DFT results

| Compound | Symmetry | System | Method | Remark | Result |
|---|---|---|---|---|---|
| lead bismuth tantalum oxide Pb2BiTaO6 | Amm2 | - | DFT (PBEsol) | doubtful: it includes the strain energy of another functional's geometry | E_form -1.67 eV/atom |
| calcium chromium vanadium oxide Ca2CrV2O9 | P21 | - | PBE+U | - | E_form -2.63 eV/atom |
| zirconium vanadium ruthenium silicide Zr2VRu3Si3 | Amm2 | - | DFT (PBE) | - | density of states within about 0.2 eV of the Fermi energy 0.617 states/eV per atom; spin polarisation in the vicinity of the Fermi level 16.66 %; largest local magnetic moment (spin contribution) 0.916 μB |
| Sr3Nb2SnO9 | P4/mmm | - | DFT (PBE) | - | density of states within about 0.4 eV of the Fermi energy 0.199 states/eV per atom |
| W4S3O5 | - | two-dimensional (2D) nanosheet | DFT (PBEsol) | - | lowest optical phonon frequency at Γ (imaginary shown as negative) 152.1 cm^-1 |
| scandium lead tin oxide Sc2PbSnO6 | P4/mmm | - | SevenNet-l3i5 (machine-learned potential) | - | V/N 14.7 Å³/atom |
| ordered Hf0.5Zr0.5O2 | Pc | -2.4% (001) biaxial strain | r2SCAN meta-GGA | - | lattice constant a 4.946 Å; cell length b 4.923 Å; lattice constant c 5.340 Å; density 8.525 g/cm3; average nearest-neighbour interatomic distance 2.042 Å; shortest bond length from O to its first coordination sphere 2.007 Å |
| omeiite (OsAs2) | Pnnm | - | RPBE | - | bulk modulus 149 GPa |
| cesium gallium telluride CsGaTe2 | C2/c | -2% (010) biaxial strain | PBE+D3(BJ) | - | calculated lowest direct bandgap 1.492 eV |
| Pt3Pb2TeS | R3m | +0.75% (0001) biaxial strain | DFT (PBE) | - | lattice constant a 6.357 Å; lattice constant c 14.41 Å; density 11.45 g/cm3; average nearest-neighbour interatomic distance 2.558 Å; shortest bond length from Te to its first coordination sphere 2.597 Å; largest Te–ligand distance in the first coordination shell 2.597 Å |
| niobium molybdenum nitride NbMo5N6 | P-3m1 | - | DFT (PBE) | - | density of states within about 0.4 eV of the Fermi energy 0.471 states/eV per atom |
| WMoN2 | Pmc21 | -3% biaxial strain in the (100) plane | SevenNet-l3i5 (machine-learned potential) | - | E_strain 32.80 meV/atom; average of the two in-plane principal stresses (tension taken as positive) -16.28 GPa |